First-principles data

formula	case	functional	remark	result
interfacial Pt in the Mo(110)/Si3N4(0001) coincidence interface (beta polymorph of Si3N4)	solute occupying the most open Mo site, one per 1.05 nm², surface cells matched 15:2, rotated by 19.5°, Si3N4 strained 3.6% and 1.5%	DFT (r2SCAN)	not checked against measurements; an idealized interface, with no sites tried inside the Si3N4	E_seg relative to a substitutional site in bulk Mo (negative if bound) -0.79 eV
clean anatase TiO2(101)	surface O atom (bonded to 2 Ti, and to Si of the adsorbate; 0.2 Å above the adsorbate-free surface's top heavy atom) beside reacted SiH2I2 (split into H2ISi (on O and Ti) and I (on Ti)), adsorption density 0.86 nm⁻²	r²SCAN on r²SCAN+rVV10 geometries	other products may be lower	ground-state q_Bader(O) -1.47 e; O Bader charge (core-hole state, incl. hole charge) -0.89 e